First-principles data

hexagonal La2O3 (P-3m1), Ni on La's site, charge -1, spin 1, about C3v symmetry, nucleus: La with 7 O at 2.37 to 2.86 Å, 3.94 Å from the atom with the most spin, mean of 6 alike by r²SCAN on HSE06 geometries (remark: hardly checked against measurements for such a metal; the isotropic part lacks core polarization) => ¹³⁹La Fermi contact hyperfine coupling 3.60 MHz, ¹³⁹La dipolar hyperfine term A_dip (A∥ = A_iso + 2A_dip) 0.58 MHz